DFT results

formula & symmetry & method & result \\
\hline
BaMg$_2$Ag$_4$Zn & R$\bar{3}$m & r2SCAN & mean Bader charge (Ba) 1.22 e; mean Bader charge (Mg) 1.45 e; mean Bader charge (Ag) -1.06 e; mean Bader charge (Zn) 0.11 e \\
In$_2$GaBr$_3$ & Immm & r2SCAN+rVV10 & mean Bader charge (In) 0.72 e; mean Bader charge (Ga) 0.66 e; mean Bader charge (Br) -0.70 e \\
TiTa3Ir4 & P4/mmm & r2SCAN & mean Bader charge (Ti) 1.55 e; mean Bader charge (Ta) 1.30 e; mean Bader charge (Ir) -1.36 e \\
InMoO$_4$ & P2$_1$/c & r2SCAN+U & mean Bader charge (In) 2.03 e; mean Bader charge (Mo) 2.69 e; mean Bader charge (O) -1.18 e \\
BaCoSn3 & I4mm & r2SCAN & mean Bader charge (Ba) 1.19 e; mean Bader charge (Co) -0.47 e; mean Bader charge (Sn) -0.24 e \\
La$_2$Pd$_5$Al$_3$ & Ibam & r2SCAN & mean Bader charge (La) 1.59 e; mean Bader charge (Pd) -1.51 e; mean Bader charge (Al) 1.46 e \\
BaSiB$_2$Se$_6$ & P1 & r2SCAN & mean Bader charge (Ba) 1.52 e; mean Bader charge (Si) 2.16 e; mean Bader charge (B) 0.80 e; mean Bader charge (Se) -0.88 e \\
Ba2Cu3O4Br2 & I4/mmm & r2SCAN+U & mean Bader charge (Ba) 1.57 e; mean Bader charge (Cu) 1.11 e; mean Bader charge (O) -1.23 e; mean Bader charge (Br) -0.79 e \\
Tm8Rh5C12 & C2/m & r2SCAN & mean Bader charge (Tm) 1.79 e; mean Bader charge (Rh) -0.59 e; mean Bader charge (C) -0.95 e \\
TiIr & Pm-3m & r2SCAN & mean Bader charge (Ti) 1.55 e; mean Bader charge (Ir) -1.55 e \\
ScNiGe$_2$ & Immm & r2SCAN & mean Bader charge (Sc) 1.57 e; mean Bader charge (Ni) -0.63 e; mean Bader charge (Ge) -0.47 e \\
ScNb$_2$Ru$_3$ & P4/mmm & r2SCAN & mean Bader charge (Sc) 1.53 e; mean Bader charge (Nb) 1.18 e; mean Bader charge (Ru) -1.29 e \\
CsB$_7$O$_{10}$(OH)$_2$ & C2/c & r2SCAN & mean Bader charge (Cs) 0.93 e; mean Bader charge (H) 0.64 e; mean Bader charge (B) 2.43 e; mean Bader charge (O) -1.60 e \\
ordered Ba$_{0.5}$Sr$_{0.5}$Pt & P$\bar{6}$m2 & r2SCAN & mean Bader charge (Ba) 1.19 e; mean Bader charge (Sr) 1.36 e; mean Bader charge (Pt) -1.27 e \\
C$_{24}$H$_{34}$N$_2$O$_{10}$ & P$\bar{1}$ & r2SCAN+rVV10 & mean Bader charge (C) 0.42 e; mean Bader charge (H) 0.15 e; mean Bader charge (O) -1.26 e; mean Bader charge (N) -1.37 e \\
LaWN$_3$ & C2/c & r2SCAN & mean Bader charge (La) 2.05 e; mean Bader charge (W) 2.44 e; mean Bader charge (N) -1.50 e \\